Computed values

| formula | symmetry | case | method | result |
|---|---|---|---|---|
| NH4FeBr3 | P1 | - | r2SCAN+U+rVV10 | vibrational free energy F_vib at T = 50 K 159 meV atom⁻¹; vibrational free energy F_vib at T = 100 K 155 meV atom⁻¹; vibrational free energy F_vib at T = 200 K 138 meV atom⁻¹; vibrational free energy F_vib at T = 298 K 114 meV atom⁻¹; vibrational free energy F_vib at T = 600 K 8 meV atom⁻¹; vibrational free energy F_vib at T = 1000 K -176 meV atom⁻¹ |
| orthorhombic perovskite LaGaO3 | - | inner-shell 3d5/2 electrons of La atoms | HSE06 | binding energy relative to the valence band maximum 827.24 eV |